Calculated properties

At the rev-vdW-DF2 level, ScCp adsorbed on Al/Sc-terminated Al3Sc(111) precovered with 13.8 Al per nm² (1.16 nm² surface supercell) shows a shortest bond from adsorbate Sc to surface Al of 2.79 Å, a longest Sc-C bond length within the adsorbate of 2.46 Å and a C-C bond length within the adsorbate of 1.42 Å.
At the r2SCAN+rVV10 level, the reaction O-H* + Mo(NMe2)4 → O-Mo(NMe2)3* + HNMe2 (Mo(NMe2)4 = tetrakis(dimethylamido)molybdenum) on amorphous Al<sub>2</sub>O<sub>3</sub> surface bearing 7.2 OH groups per nm² (1.11 nm² surface unit cell) (remark: not checked against measurements; a structure isn't fully relaxed; one patch of a glass that a learned potential made; the slab has a lower form) shows a reaction energy (from the separated reactants to the adsorbed products) of -1.51 eV and a desorption energy of the gaseous product of 0.67 eV.
At the r²SCAN level, an ordered alloy with Sb substituting for 1 of 4 As atoms in GaAs [F-43m, #216] (P-43m Ga<sub>4</sub>As<sub>3</sub>Sb cell, zero net charge, [111] tensile loading, transverse and shear stresses relaxed) shows a strain energy (at 15% tensile strain) of 165.9 meV/atom, a strain energy (at 16.2% tensile strain) of 187.3 meV/atom and a strain energy (at 17.5% tensile strain) of 208.1 meV/atom.
According to rev-vdW-DF2, Ta(C<sub>2</sub>H<sub>5</sub>)F<sub>4</sub> adsorbed on the (110) facet of Al<sub>3</sub>Ta with Al as the terminating layer (remark: some starts fell apart, so it may be short-lived) has a net Bader charge on the adsorbate of -2.19 e, a work function change on adsorption (one adsorbate per 1.4 nm²) of 0.01 eV and a highest harmonic wavenumber of the adsorbate of 2996 cm-1.
According to LC-ωPBE-D3(BJ)/SMD//B3LYP-D4, the aqueous cleavage of the In-O bond of In(OH)2(H2O)-OGa(OH)2(H2O) (a cluster model of an oxide of In, Ga, Zn or Sn, such as IGZO or ITO) by HF with H3O⁺ (3 additional explicit water molecules, 1 M preassociated etchant, incoming ligand binds to the metal first) (remark: this method missed its lab check; the change with temperature is unreliable; the metal has fewer neighbors than in many solids, so may react far more easily than its film; the metal may hold too few waters; ωB97M-V's barriers on metals are below measured ones; forms with a further bridge, which can be much lower, were left out) has a log10 of the Eyring rate per bond in s⁻¹ (80 °C, 1 mol/L of preassociated etchant) of 4.9.
At the r2SCAN+rVV10//PBE0-D3(BJ) level, the gas-phase reaction Al(CH3CH(CH3)O)(CH3)2 → AlH(CH3)2 + CH3C(CH3)O (remark: the same calculation in ωB97M-V missed its lab check on main-group barriers; the saddle lies below the separated products) shows an activation enthalpy at 298 K (one step) of 121.2 kJ/mol.
According to transition-state theory on r2SCAN+rVV10, the reaction Ru(PhEt)(Et-chd) → Ru(PhEt)* + Et-chd* (Ru(PhEt)(Et-chd) = (1-ethyl-1,4-cyclohexadiene)(ethylbenzene)ruthenium) at a full inhibitor layer of butylphosphonic acid (bound by BuPO3H2 → PC4H10O3* + ½ H2; 5.7 per nm²) on bare Ru(0001) (1.57 nm² cell, gas at 10 Pa) (remark: not checked against measurements; a surface atom is drawn up, over an unknown barrier; crowded by its periodic images; from a constrained structure, not a true saddle; its electronic state is in doubt; the reference layer relaxed to a lower form; with estimated vibrations) has a log10 of the prefactor of the reaction from the adsorbed state in s⁻¹ (250 °C) of 15.0 and a log10 of the rate constant of the reaction from the adsorbed state in s⁻¹ (250 °C) of -56.6.
According to DD-r2SCAN + one-dimensional multiphonon theory with HSE06 coupling, a defect pair of Au on a lattice site and C on a lattice site in Si (net spin moment: 1 μB for charge 0, 2 μB for charge -1) (remark: the spin is unsure; from an extrapolated curve; other routes probably dominate; such values missed their lab check badly, and real capture can be far faster) has a direct multiphonon capture cross-section at 300 K (hole capture at charge -1) of 2.5e-20 cm².